Computed values

Ge₂O₆Sn (C222, No. 21) was studied in DFT (PBEsol), where its density equals 3.627 g/cm³, its mean distance to the nearest neighbour equals 1.760 Å, its lattice constant a equals 5.493 Å, its lattice constant b equals 9.797 Å, its lattice constant c equals 6.125 Å and its mean distance from the Ge site to its 4 nearest neighbours equals 1.739 Å.
Within DFT (PBEsol), Ba₂F₂Ni₂OS₂ (I4/mmm, No. 139) is found to have a density of 5.800 g/cm³, a mean distance to the nearest neighbour of 2.364 Å, a lattice constant a of 3.994 Å, a lattice constant c of 18.32 Å and a mean distance from the Ni site to its 2 nearest neighbours of 1.997 Å.
CrO₃V (R3c, No. 161) was studied in r2SCAN meta-GGA (remark: doubtful: two programs disagree under PBEsol), where its density equals 5.025 g/cm³, its mean distance to the nearest neighbour equals 1.971 Å, its lattice constant a equals 5.031 Å, its lattice constant c equals 13.65 Å and its mean distance from the Cr site to its 6 nearest neighbours equals 2.010 Å.
Cu2ZnHfSe4 (I-42m) was studied in r2SCAN meta-GGA, where its density equals 6.222 g/cm³, its mean distance to the nearest neighbour equals 2.443 Å, its lattice constant a equals 5.716 Å, its lattice constant c equals 11.22 Å and its mean distance from the Hf site to its 4 nearest neighbours equals 2.528 Å.
AlB2-type molybdenum diboride was studied in DFT (PBE), where its density equals 7.397 g/cm³, its mean distance to the nearest neighbour equals 1.969 Å, its lattice constant a equals 3.026 Å, its lattice constant c equals 3.329 Å and its mean distance from the Mo site to its 12 nearest neighbours equals 2.413 Å. In experiments on it, the density is 7.8 g/cm³ (hexagonal) and a = 3.04, c = 3.06 Å (C32, 68 at% B).
Within r2SCAN meta-GGA, CuPbTe₂ (P4/mmm, No. 123) is found to have a density of 7.760 g/cm³, a mean distance to the nearest neighbour of 2.978 Å, a lattice constant a of 4.347 Å, a lattice constant c of 5.956 Å and a mean distance from the Te site to its 6 nearest neighbours of 3.042 Å.
Within r2SCAN meta-GGA, AlGa₂N₃ (I4̄m2, No. 119) is found to have a density of 5.221 g/cm³, a mean distance to the nearest neighbour of 1.919 Å, a lattice constant a of 3.153 Å, a lattice constant c of 13.34 Å and a mean distance from the N site to its 4 nearest neighbours of 1.929 Å.
Within DFT (PBE), ordered AlP₀.₅As₀.₂₅Sb₀.₂₅ (P4̄2m, No. 111) is found to have a density of 3.216 g/cm³, a mean distance to the nearest neighbour of 2.458 Å, a lattice constant a of 5.738 Å, a lattice constant c of 5.747 Å and a mean distance from the Al site to its 4 nearest neighbours of 2.488 Å.
Within DFT (PBEsol), KLuF₄ (potassium lutetium tetrafluoride) (R3̄m, No. 166) is found to have a density of 5.398 g/cm³, a lattice constant c of 20.69 Å and a mean distance from the K site to its 6 nearest neighbours of 2.617 Å. In the lab, KLuF4 (phase not stated) shows a density of 5.2 g/cm³.
Sc2In3AlN6 (Fmmm) (Fmmm order with 67% unlike pairs) was studied in r2SCAN meta-GGA, where its density equals 6.479 g/cm³, its mean distance to the nearest neighbour equals 2.191 Å, its lattice constant a equals 6.423 Å, its lattice constant b equals 9.037 Å and its lattice constant c equals 19.27 Å.
K2BaSi4 (Ima2) was studied in DFT (PBE), where its density equals 2.520 g/cm³, its mean distance to the nearest neighbour equals 2.805 Å, its lattice constant a equals 10.04 Å, its lattice constant b equals 19.20 Å, its lattice constant c equals 8.970 Å and its mean distance from the K site to its first shell of neighbours equals 3.579 Å.
Within DFT (PBEsol), TiCuNi2 (R3m) is found to have a density of 7.993 g/cm³, a mean distance to the nearest neighbour of 2.496 Å, a lattice constant a of 2.559 Å, a lattice constant c of 25.14 Å and a mean distance from the Ni site to its 12 nearest neighbours of 2.531 Å.
Al₂AsB₆P₇ (P3m1, No. 156) was studied in r2SCAN meta-GGA, where its density equals 3.086 g/cm³, its mean distance to the nearest neighbour equals 2.034 Å, its lattice constant a equals 3.337 Å, its lattice constant c equals 22.91 Å and its mean distance from the B site to its 4 nearest neighbours equals 2.022 Å.
Within DFT (PBEsol), SnSi2O6 (C2) is found to have a density of 3.531 g/cm³, a mean distance to the nearest neighbour of 1.662 Å, a lattice constant a of 9.195 Å, a lattice constant b of 4.871 Å, a lattice constant c of 5.688 Å and a β of the conventional cell of 90.71 °.
Al5C3P (P63mc) was studied in DFT (PBEsol), where its density equals 2.831 g/cm³, its mean distance to the nearest neighbour equals 2.039 Å, its lattice constant a equals 3.421 Å, its lattice constant c equals 23.38 Å and its mean distance from the P site to its 4 nearest neighbours equals 2.283 Å.
Within DFT (PBEsol), PtNiGe (Pmn21) is found to have a density of 13.03 g/cm³, a mean distance to the nearest neighbour of 2.363 Å, a lattice constant a of 3.551 Å, a lattice constant b of 6.467 Å, a lattice constant c of 7.246 Å and a mean distance from the Pt site to its first shell of neighbours of 2.747 Å.
Within DFT (PBEsol), BaO₆PbTi₂ (Pmm2, No. 25) is found to have a density of 7.044 g/cm³, a mean distance to the nearest neighbour of 2.038 Å, a lattice constant a of 3.927 Å, a lattice constant b of 7.843 Å, a lattice constant c of 4.105 Å and a mean distance from the Ti site to its 6 nearest neighbours of 2.002 Å.
Within DFT (PBE), Ge₄MnSe₂Te₃ (I4mm, No. 107) is found to have a density of 5.863 g/cm³, a mean distance to the nearest neighbour of 2.791 Å, a lattice constant a of 4.130 Å, a lattice constant c of 29.43 Å and a mean distance from the Mn site to its 5 nearest neighbours of 2.893 Å.
Within DFT (PBE), ordered GaP₀.₈As₀.₂ (I4̄m2, No. 119) is found to have a density of 4.258 g/cm³, a mean distance to the nearest neighbour of 2.396 Å, a lattice constant a of 3.924 Å, a lattice constant c of 27.73 Å and a mean distance from the Ga site to its 4 nearest neighbours of 2.403 Å.
Within DFT (PBE), ordered In₀.₃₇₅Ga₀.₆₂₅As (P3m1, No. 156) is found to have a density of 5.165 g/cm³, a mean distance to the nearest neighbour of 2.535 Å, a lattice constant a of 4.171 Å, a lattice constant c of 27.58 Å and a mean distance from the As site to its 4 nearest neighbours of 2.566 Å.
Within r2SCAN meta-GGA, B2 IrAl (Pm-3m) is found to have a density of 13.56 g/cm³, a mean distance to the nearest neighbour of 2.593 Å, a lattice constant a of 2.994 Å and a mean distance from the Ir site to its 8 nearest neighbours of 2.593 Å. As measured, it has a density of 13.709 g/cm³ (X-ray) and a = 2.987 Å (B2, Ir-rich, nominal 49 at.% Al, powder metallurgy alloy, XRD).
Within rev-vdW-DF2, TiZr2Se6 (R-3) is found to have a density of 5.433 g/cm³, a mean distance to the nearest neighbour of 2.611 Å, a lattice constant a of 6.390 Å, a lattice constant c of 18.26 Å and a mean distance from the Zr site to its 6 nearest neighbours of 2.683 Å.
YSc2AlN4 (I-4m2) was studied in DFT (PBEsol), where its density equals 4.737 g/cm³, its mean distance to the nearest neighbour equals 2.175 Å, its lattice constant a equals 4.542 Å, its lattice constant c equals 8.898 Å and its mean distance from the Al site to its 6 nearest neighbours equals 2.226 Å.
ordered Sb₂S₁.₅Te₁.₅ (Cm, No. 8) was studied in PBE+D3(BJ), where its density equals 5.796 g/cm³, its mean distance to the nearest neighbour equals 2.762 Å, its lattice constant a equals 19.72 Å, its lattice constant b equals 4.084 Å, its lattice constant c equals 6.970 Å and its β of the conventional cell equals 99.58 °.
HgS₂TeZn₂ (P3m1, No. 156) was studied in DFT (PBEsol), where its density equals 6.081 g/cm³, its mean distance to the nearest neighbour equals 2.431 Å, its lattice constant a equals 4.019 Å, its lattice constant c equals 10.21 Å and its mean distance from the Zn site to its 4 nearest neighbours equals 2.427 Å.
Within DFT (PBEsol), Cd₄Se₅Sn (I4/mmm, No. 139) is found to have a density of 6.919 g/cm³, a mean distance to the nearest neighbour of 2.807 Å, a lattice constant a of 4.035 Å, a lattice constant c of 28.39 Å and a mean distance from the Cd site to its 6 nearest neighbours of 2.844 Å.
Li₂NPbSb (P4/mmm, No. 123) was studied in DFT (PBE), where its density equals 6.479 g/cm³, its mean distance to the nearest neighbour equals 2.411 Å, its lattice constant a equals 4.384 Å, its lattice constant c equals 4.759 Å and its mean distance from the Sb site to its 12 nearest neighbours equals 3.190 Å.
AuInTe₂ (P6̄m2, No. 187) was studied in PBE+D3(BJ), where its density equals 6.997 g/cm³, its mean distance to the nearest neighbour equals 2.795 Å, its lattice constant a equals 4.681 Å, its lattice constant c equals 21.27 Å and its mean distance from the In site to its first shell of neighbours equals 2.905 Å.
Within DFT (PBE), AsInLa (I4₁md, No. 109) is found to have a density of 6.440 g/cm³, a mean distance to the nearest neighbour of 2.931 Å, a lattice constant a of 4.148 Å, a lattice constant c of 19.70 Å and a mean distance from the As site to its 3 nearest neighbours of 2.890 Å.
Within DFT (PBEsol), HfC (P63mc) is found to have a density of 11.11 g/cm³, a mean distance to the nearest neighbour of 2.177 Å, a lattice constant a of 3.773 Å, a lattice constant c of 9.243 Å and a mean distance from the Hf site to its 4 nearest neighbours of 2.201 Å. Experimentally, HfC (cubic, Fm-3m) has a density of 12.7 g/cm³.
Within DFT (PBE), LiMgPdAu (F-43m) is found to have a density of 8.480 g/cm³, a mean distance to the nearest neighbour of 2.771 Å, a lattice constant a of 6.400 Å and a mean distance from the Au site to its 8 nearest neighbours of 2.771 Å.
Within DFT (PBEsol), O₆Pb₂SnTi (I4/m, No. 87) is found to have a density of 8.848 g/cm³, a mean distance to the nearest neighbour of 2.104 Å, a lattice constant a of 5.612 Å, a lattice constant c of 8.067 Å and a mean distance from the Pb site to its 12 nearest neighbours of 2.828 Å.